First-principles data

According to diffusion Monte Carlo on cohesion (with LDA's fixed nodes), InAlTe3 [Cm] has a diffusion Monte Carlo cohesive energy of 3.20 eV atom⁻¹. At the diffusion Monte Carlo on cohesion (with LDA's fixed nodes) level, SiSe [Pnma, #62] shows a diffusion Monte Carlo cohesive energy of 3.54 eV atom⁻¹.